r2SCAN+rVV10 predicts that orthorhombic SrAl2Te4 in Cccm has a distance between the nearest aluminum and tellurium atoms of 2.62 Å and a distance between the nearest strontium and tellurium atoms of 3.47 Å. r2SCAN gives orthorhombic PrCr2B6 in Immm a minimum B–B interatomic distance of 1.77 Å, a distance between the nearest chromium and boron atoms of 2.15 Å and a distance between the nearest praseodymium and boron atoms of 2.87 Å. r2SCAN predicts that tetragonal Ce5AsS4 in I4/mmm has a distance between the nearest cerium and sulfur atoms of 2.88 Å and a distance between the nearest cerium and arsenic atoms of 2.94 Å. r2SCAN gives cubic CaPuF6 in Fm-3m a distance between the nearest plutonium and fluorine atoms of 2.15 Å and a distance between the nearest calcium and fluorine atoms of 2.25 Å. r2SCAN predicts that Sc4InGeC2 in P-6m2 has a distance between the nearest scandium and carbon atoms of 2.28 Å, a distance between the nearest scandium and germanium atoms of 2.96 Å and a distance between the nearest scandium and indium atoms of 3.25 Å. r2SCAN+U predicts that MgNi2O4 in Cm has a distance between the nearest nickel and oxygen atoms of 1.87 Å and a distance between the nearest magnesium and oxygen atoms of 1.92 Å. r2SCAN+rVV10 gives monoclinic C5H5ClN2 in P2_1/c a distance between the nearest hydrogen and nitrogen atoms of 1.01 Å, a distance between the nearest carbon and hydrogen atoms of 1.08 Å, a distance between the nearest carbon and nitrogen atoms of 1.31 Å and a distance between the nearest carbon and chlorine atoms of 1.75 Å. r2SCAN predicts that orthorhombic VMoAs2 in Pmc2_1 has a distance between the nearest vanadium and arsenic atoms of 2.46 Å and a distance between the nearest molybdenum and arsenic atoms of 2.50 Å. r2SCAN predicts that monoclinic ordered Hf0.5Zr0.5PtSn in Pm has a distance between the nearest hafnium and platinum atoms of 2.74 Å, a distance between the nearest platinum and tin atoms of 2.74 Å and a distance between the nearest zirconium and platinum atoms of 2.76 Å. r2SCAN gives monoclinic Sr2FeRh2 in C2/c a distance between the nearest iron and rhodium atoms of 2.46 Å and a distance between the nearest strontium and rhodium atoms of 3.13 Å. r2SCAN predicts that rhombohedral Cr9Ru4 in R-3m has a minimum Cr–Cr interatomic distance of 2.30 Å, a minimum Ru–Ru interatomic distance of 2.39 Å and a distance between the nearest chromium and ruthenium atoms of 2.60 Å. r2SCAN predicts that tetragonal Hf3Ru2Au in P4/mmm has a distance between the nearest hafnium and ruthenium atoms of 2.79 Å and a distance between the nearest hafnium and gold atoms of 2.96 Å. r2SCAN gives tetragonal SrCoNiAs2 in I-4m2 a distance between the nearest cobalt and arsenic atoms of 2.34 Å, a distance between the nearest nickel and arsenic atoms of 2.34 Å and a distance between the nearest strontium and arsenic atoms of 3.26 Å. r2SCAN+rVV10 gives orthorhombic BaIn2ThBr8 in Pmmm a distance between the nearest thorium and bromine atoms of 2.94 Å, a distance between the nearest indium and bromine atoms of 3.17 Å and a distance between the nearest barium and bromine atoms of 3.26 Å. r2SCAN+rVV10 gives InSnBr2F in P21/m a distance between the nearest tin and fluorine atoms of 2.06 Å, a distance between the nearest indium and fluorine atoms of 2.71 Å and a distance between the nearest tin and bromine atoms of 2.90 Å. r2SCAN gives K3NaMg2Sn2 in Pm a distance between the nearest magnesium and tin atoms of 2.78 Å, a distance between the nearest sodium and tin atoms of 3.40 Å and a distance between the nearest potassium and tin atoms of 3.64 Å. r2SCAN predicts that Sc4GaTe in Pnma has a distance between the nearest scandium and gallium atoms of 2.74 Å and a distance between the nearest scandium and tellurium atoms of 2.95 Å. r2SCAN predicts that tetragonal Sc2AgSi2 in P4/mbm has a minimum Si–Si interatomic distance of 2.34 Å, a distance between the nearest silver and silicon atoms of 2.64 Å and a distance between the nearest scandium and silicon atoms of 2.77 Å. r2SCAN gives Na2Ba4Ru2O11 in Amm2 a distance between the nearest ruthenium and oxygen atoms of 1.78 Å, a distance between the nearest sodium and oxygen atoms of 2.19 Å and a distance between the nearest barium and oxygen atoms of 2.69 Å. r2SCAN+rVV10 gives tetragonal Ag2BiCl6 in P4_2/mnm a distance between the nearest silver and chlorine atoms of 2.62 Å and a distance between the nearest bismuth and chlorine atoms of 2.69 Å. r2SCAN+rVV10 gives C10H18BF3NO3PS in P-1 a distance between the nearest carbon and hydrogen atoms of 1.08 Å, a distance between the nearest carbon and fluorine atoms of 1.34 Å, a distance between the nearest carbon and nitrogen atoms of 1.35 Å, a distance between the nearest boron and nitrogen atoms of 1.43 Å, a distance between the nearest oxygen and sulfur atoms of 1.45 Å and a distance between the nearest carbon and phosphorus atoms of 1.80 Å. r2SCAN predicts that Ca(OH)At in C2/m has a distance between the nearest oxygen and hydrogen atoms of 0.97 Å, a distance between the nearest calcium and oxygen atoms of 2.32 Å and a distance between the nearest hydrogen and astatine atoms of 3.07 Å. r2SCAN gives pyrite-type AuSb2 a distance between the nearest gold and antimony atoms of 2.79 Å. r2SCAN+rVV10 gives Sr3CdBr8 in C222 a distance between the nearest cadmium and bromine atoms of 2.77 Å and a distance between the nearest strontium and bromine atoms of 2.99 Å.